When the gas-phase ligand exchange Cu(iPr-amd) + SiCl4 → CuCl + SiCl3N(C(CH3)(NCH(CH3)2))(CH(CH3)2) (iPr-amd: N,N'-diisopropylacetamidinate) is calculated with ωB97X-D3(BJ), the Cu–N bond distance (reacting bond, first reactant) is 2.02 Å, the Mayer bond index for the Cu-N bond that reacts in the first reactant is 0.97, the first reactant's Hirshfeld charge on copper is 0.36 e, the r(Si-Cl) for the reacting bond of reactant 2 is 2.02 Å, the Mayer's bond order for the reacting silicon-chlorine bond in the second-listed reactant is 1.25 and the Si Hirshfeld charge (reactant 2) is 0.34 e.